Calculated properties

With HSE06 ΔSCF on r2SCAN+rVV10 geometries, we obtain for a surface O atom (bonded to Si, and to Sb of the adsorbate; 0.3 Å below the adsorbate-free surface's top heavy atom) beside the adsorbed product of the step O-Sb(OEt)2* + H2S → O-Sb(OEt)(SH)* + EtOH (earlier: Sb(OEt)3 binds at O-H and loses OEt as EtOH) on α-cristobalite SiO2 (101) with silanol number α_OH = 4.9 nm⁻² (single silanols) (coverage = 0.61/nm2) (remark: its lab check passed, but had no case like this; the product may have lower forms; less sure, as electrons probably drifted into a level that the hole pulls down) a binding energy E_b of the oxygen 1s level with respect to the vacuum level of the surface without adsorbates (calibrated to one measured line) of 537.05 eV and an oxygen 1s core-electron binding energy shift (ΔCEBE) from the same level in the substrate of -0.91 eV.
Calculations on an In atom (bonded to 5 O and 1 H; to 5 O without the defect; 1.86 Å from the defect) at interstitial H (charge -1; as H on metal; nearest metals In at 1.8 Å, In at 1.9 Å, Ga at 2.6 Å, Ga at 3.0 Å and Ga at 3.1 Å) in a-In-Ga-O (cation ratio In:Ga = 1:2) with DFT-r2SCAN (remark: not checked against measurements; a learned potential made the glass; usually not the lowest form at this charge; includes a lasting rearrangement of the glass; without the cell's charged background, about 0.2 eV higher per unit of positive charge; with the core hole its sign may differ) yield an initial-state In 1s binding energy relative to the average for indium in the defect-free film of 0.24 eV and a ΔE_B(In 1s, initial state) with respect to the same site in the defect-free cell of -0.29 eV.
With DFT-r2SCAN, we obtain for Fe_i in TiC (titanium carbide) (space group Fm-3m, no. 225) (remark: not checked against measurements) an E_sol(Fe) vs. bulk Fe of 5.92 eV.
With PW6B95-D3(BJ)//ωB97X-D3(BJ), we obtain for the reaction of SiF(NH2)3 with NH3 to form Si(NH2)4 and HF in the gas phase an enthalpy change of the reaction at 298 K of 95.3 kJ/mol.
With PBEsol ΔSCF on r2SCAN+rVV10 geometries, we obtain for an N atom (in C11H24N3Zr; bonded to H, 2 C and Zr) of reacted ZrCp(NMe2)3 (turned into C11H24N3Zr (with H from the slab, on O)) on hydroxylated anatase TiO2(001) surface (4.7 terminal OH/nm²) (coverage = 0.78/nm2) (remark: its lab check passed, but had no case like this; the real surface's full reconstruction is left out; other products may be lower) a binding energy E_b of the nitrogen 1s level with respect to the vacuum level of the surface without adsorbates (calibrated to one measured line) of 405.10 eV.
With DFT-r2SCAN, we obtain for a Ga atom (neighbours O at 1.85, 1.88 and 1.90 Å; nearest metal Ga at 3.07 Å; 5.88 Å from the defect) with the most spin in its sphere at an O vacancy (charge +1; the missing O was bonded to 4 Ga; nearest metals Ga at 1.8 Å, Ga at 2.0 Å, Ga at 2.2 Å, Ga at 2.4 Å and Ga at 3.0 Å) in a-Ga-Zn-O (cation ratio Ga:Zn = 5:1) (remark: not checked against measurements; a learned potential made the glass; this method's Ga and In couplings were 30 to 70% too small in two measured radicals; the isotropic part lacks core polarization; this form is never the stable one in HSE06) an A_iso(⁶⁹Ga) of 3165 MHz, a principal hyperfine parameter A_ii(⁶⁹Ga), smallest by absolute value of 3094 MHz, an intermediate-magnitude principal value of the ⁶⁹Ga hyperfine tensor of 3095 MHz and a principal ⁶⁹Ga HFCC (largest in magnitude) of 3307 MHz.
Calculations on AlH(CH3) adsorbed on Al/Sc-terminated Al3Sc(111) precovered with 8.6 Cl per nm² (1.16 nm² cell) with RPBE//rev-vdW-DF2 (remark: the same calculation in rev-vdW-DF2 missed its lab check on clean surfaces; an adsorbed state may be short-lived; it binds differently on the clean surface) yield a change in adsorption energy relative to the clean surface (positive = weaker binding) of 0.30 eV.
Calculations on N_i in AlCTa2 (space group P63/mmc, no. 194) (ground-state configuration, N adjacent to 3 Al and 2 Ta, for NH3 reacting to give dissolved N and free H2) with DFT-r2SCAN (remark: not checked against measurements) yield an energy of solution ΔE_sol (ZPE not included) of -0.61 eV and an E_sol (with ZPE) of -1.02 eV.
Calculations on ZnSe (F-43m) with Cl on 3.12% of the Se sites (6.9×10²⁰ cm⁻³) (periodic array of neutral dopants, at the undoped r2SCAN lattice, no spin-orbit coupling) with LAK on r2SCAN geometries (remark: the same calculation in HSE06 missed its lab check) yield a band-filling shift of the absorption edge for as many electrons in the rigid bands of the dopant-free host of 1.198 eV, a rigid-band conductivity effective mass of the pure host at the same free-electron density of 0.399 m0 and a bare plasma frequency ω_p of the pristine host under rigid-band n-type doping to the same carrier density of 1.54 eV.
With ωB97M-V/SMD//B3LYP-D4 with no outer waters, we obtain for aqueous [Co(NO3)3(H2O)3]⁻ (octahedral, quartet, ligand bound by 3 O; ligand, in any protonation state: nitrate) a minimum Co–O(ligand) Wiberg bond order of 0.15, a highest Wiberg bond order from Co to the ligand's O of 0.16, a smallest WBI between Co and a coordinated water molecule of 0.16 and a Co–H₂O Wiberg bond order (highest value) of 0.17.
With harmonic transition-state theory on RPBE//rev-vdW-DF2, we obtain for the reaction MoO2(acac)2* → MoO2(CH3C(O)CC(CH3)O)(acac)* + H* on Mo(110) precovered with 1.7 acac per nm² (1.75 nm² cell, acac: acetylacetonate) (remark: the barrier may be too high, as the path starts above the reactants' lowest state; the layer rearranges into a higher form than its reference, and a lower one may exist; the search may have missed a lower arrangement of the layer; may be too fast, as any rise to the separated fragments isn't counted) a log10 k_fwd (s⁻¹) at 200 °C of 4.8, a log10 k_fwd (s⁻¹) at 300 °C of 6.4, a log10 k_fwd (s⁻¹) at 400 °C of 7.5 and a log10 of the reactive uptake coefficient at 300 °C, excluding site blocking by the layer of -5.8.
With HSE06 at r2SCAN's lattice, we obtain for Si_Hf in o-hafnium oxide (space group Pca21, no. 29) (charge 0, C1 symmetry, atom: the defect's Si, with 6 O as neighbours) an Einstein frequency along the stiffest axis (all other atoms fixed, 96-site supercell, single k-point) of 514 cm⁻¹.
With rev-vdW-DF2, we obtain for the reaction Ta(HN(CH3)2)(N(CH3)2)4(NH2)* → Ta(N(CH3)2)4(NH2)* + HN(CH3)2* on N-terminated ε-TaN(10-11) a r(Ta···N) of the scissile bond in the transition structure of 3.12 Å, a magnitude of the imaginary vibrational wavenumber at the saddle point, slab kept rigid of 44 cm⁻¹, a net Bader charge on the adsorbate in the activated complex of 0.02 e and a zero-point vibrational energy correction to the forward reaction barrier of -0.04 eV.
With transition-state theory on HSE06-D3(BJ)//r2SCAN+rVV10 with a CCSD(T) cluster correction, we obtain for the reaction N-SiBr3* + NH3 → N-SiBr2(NH2)* + HBr (co-reactant's ligand exchange; following N-H* + SiBr4 → N-SiBr3* + HBr; the grafted Si is bonded to one NH of the surface) on NH2/NH-terminated β-Si3N4(0001) (6.0 and 6.0 nm⁻², respectively) (in-plane supercell area of 1.50 nm²) (remark: r2SCAN+rVV10 missed its lab check on barriers; the products lie above the transition state) a log10 of the pseudo-first-order rate constant (s⁻¹) for reaction of a free site with the gas at 1 Torr and 100 °C of -1.7, a log10 of the pseudo-first-order rate constant (s⁻¹) for reaction of a free site with the gas at 1 Torr and 200 °C of -0.8, a log10 of the pseudo-first-order rate constant (s⁻¹) for reaction of a free site with the gas at 1 Torr and 300 °C of -0.3, a log10 of the pseudo-first-order rate constant (s⁻¹) for reaction of a free site with the gas at 1 Torr and 400 °C of 0.2, a log10 of the first-order rate constant in s⁻¹ for barrier crossing from the adsorbed state at 100 °C of 7.2 and a log10 of the first-order rate constant in s⁻¹ for barrier crossing from the adsorbed state at 200 °C of 8.6.
Calculations on Mg on In's site next to Sn on In's site in bixbyite In2O3 (space group Ia-3) (charge +1, spin 1/2, on the In site with 6 O at a mean 2.18 Å and the In site with 6 O at a mean 2.19 Å, about C1 symmetry, nucleus: O with 1 Mg at 2.09 Å and 3 In at 2.20 to 2.25 Å, 2.55 Å from the atom with the most spin) with r2SCAN on HSE06 geometries yield a ¹⁷O C_Q of -2.70 MHz and a Voronoi spin population of the atom of 0.198 electrons.
Calculations on the reactant complex of the gas-phase abstraction Nb((CH3)3CN)(N(CH3)2)3 + OH → Nb(CH3C(CH2)(CH3)N)(N(CH3)2)3 + H2O (doublet state) with PBE0-D3(BJ)//ωB97X-D3(BJ) (remark: not checked against measurements) yield a H_rel (298 K, separated reactants as zero) of -200.8 kJ/mol.